Calculated properties

At the vdW-DF-C09 level, NaPbCoH₆ (space group F4̄3m) (remark: doubtful) shows a hole mass (harmonic mean over directions) of 1.842 m_e.
According to AM05, Cu₂MnTiS₄ (space group Fmm2) has a hole mass (harmonic mean over directions) of 0.858 m_e and a largest spin moment on one atom of 4.011 μB.